Computed values

r²SCAN gives BaSr3Ti4O12 (space group P4/mmm) an enthalpy of formation of -3.44 eV per atom.
r²SCAN+rVV10 gives CdBeSSe (space group P3m1) an enthalpy of formation of -0.81 eV per atom.
r²SCAN-L predicts that TlMgRhI6 (space group P312) has an enthalpy of formation of -0.82 eV per atom.
LAK gives Ca2RhSi (space group Amm2) an enthalpy of formation of -0.57 eV per atom.
HSE06 gives Mg2HgS3 (space group Cc) an enthalpy of formation of -1.13 eV per atom.
PBEsol gives WVS3Te (space group P3m1) (remark: doubtful: it includes the strain energy of another functional's geometry) an enthalpy of formation of -0.71 eV per atom.
HSE06 predicts that TiVC (space group P21/m) has an enthalpy of formation of -0.66 eV per atom.
revTPSS predicts that Pb3Hf2O7 (space group I4/mmm) (remark: doubtful: it includes the strain energy of another functional's geometry) has an enthalpy of formation of -2.27 eV per atom.
SevenNet-l3i5 (machine-learned potential) gives Ag2B2TeSe3 (space group C2) an enthalpy of formation of -0.01 eV per atom.
LDA gives Li2HF (space group C2/m) an enthalpy of formation of -1.81 eV per atom.
PET-OMat-S (machine-learned potential) gives Ba2Ga3Si3In2 (space group C2) an enthalpy of formation of -0.22 eV per atom.
r²SCAN predicts that Mg2SnSiN4 (space group I-4) has an enthalpy of formation of -0.89 eV per atom.
rev-vdW-DF2 gives Sr5SeS3Te (space group Cm) (remark: doubtful: it includes the strain energy of another functional's geometry) an enthalpy of formation of -2.13 eV per atom.
HSE06 predicts that MnCo5Pt2 (space group I4/mmm) (remark: doubtful) has an enthalpy of formation of -0.46 eV per atom.
r²SCAN gives indium orthoniobate (space group Cmmm) an enthalpy of formation of -2.46 eV per atom.
WC predicts that Ti2PtPdSi2 (space group Pmn21) (remark: doubtful: it includes the strain energy of another functional's geometry) has an enthalpy of formation of -0.98 eV per atom.